| formula | method | remark | activation barrier from the separately adsorbed reactants [eV] |
|---|---|---|---|
| HCOOH* + O* → HCOO* + OH* on Ru(10-15) | r2SCAN+rVV10//rev-vdW-DF2 | the same calculation in rev-vdW-DF2 missed its lab check; the barrier may be too low, as DFT didn't follow the whole path | 0.47 |
| CH2C(C)O* + O* → CHC(C)O* + OH* on Mo(321) | rev-vdW-DF2 | this method missed its lab check | 1.29 |